DFT results

LDA predicts that YKFr2I6 in Fm-3m has an atomic volume of 45.8 Å³/atom.